crystal	symmetry	case	functional	remark	γ$_{surf}$ [J/m2]
TaN (tantalum nitride)	I4$_1$md	(110)-oriented surface, d$_{slab}$ = 17.4 Å	DFT-HSE06	-	3.29
Ca2CoTeO6	P21/c	(010) surface, 5.6 Å film	WC	doubtful: it includes the strain energy of another functional's geometry	0.99
AlSc$_3$N$_4$	Pmmn	(001)-oriented surface, d$_{slab}$ = 12.3 Å	DFT-PBEsol	-	2.78
In$_2$Zn$_2$YLa	P$\bar{3}$m1	(11$\bar{2}$0)-oriented surface, d$_{slab}$ = 9.3 Å	DFT-PBEsol	-	1.20
SnAuMg$_2$	P4/mmm	(110)-oriented surface, d$_{slab}$ = 6.9 Å	MS-B86bl	doubtful: it includes the strain energy of another functional's geometry	0.74
KPF$_6$ (potassium hexafluorophosphate)	R$\bar{3}$	(11$\bar{2}$0)-oriented surface, d$_{slab}$ = 3.7 Å	PET-MAD-S 1.6 (machine-learned potential)	-	0.14
Zn$_3$NiPt	C2/c	(110)-oriented surface, d$_{slab}$ = 8.2 Å	DFT-PBEsol	-	1.59
Ag$_5$Au$_7$	C2/m	(010)-oriented surface, d$_{slab}$ = 8.6 Å	DFT-HSE06	doubtful: it includes the strain energy of another functional's geometry	1.02
Al$_2$Ga$_3$Y	P$\bar{3}$m1	(11$\bar{2}$0)-oriented surface, d$_{slab}$ = 6.8 Å	DFT-HSE06	doubtful: it includes the strain energy of another functional's geometry	0.98
Pd$_2$NbZr$_3$	P4/mmm	(110)-oriented surface, d$_{slab}$ = 9.5 Å	PET-OMat-S (machine-learned potential)	-	1.49
Cu$_6$La$_2$Sr	P6/mmm	(10$\bar{1}$0)-oriented surface, d$_{slab}$ = 6.4 Å	DFT-PBEsol	-	1.27
Au$_3$Pd$_2$La$_2$	C2/m	(001)-oriented surface, d$_{slab}$ = 13.4 Å	DFT-PBEsol	-	1.29
AlGaPAs	P3m1	(11$\bar{2}$0)-oriented surface, d$_{slab}$ = 3.9 Å	DFT-PBEsol	-	0.66
PdYMg	Pnma	(001)-oriented surface, d$_{slab}$ = 17.1 Å	BEEF-vdW	doubtful: it includes the strain energy of another functional's geometry	1.21
SrGa2Si2	P-3m1	(11-20) surface, 4.2 Å film	DFT-r2SCAN	-	0.74
Cd$_2$Cs$_2$SPo$_2$	C2/m	(010)-oriented surface, d$_{slab}$ = 9.4 Å	r²SCAN+rVV10	doubtful: it includes the strain energy of another functional's geometry	0.36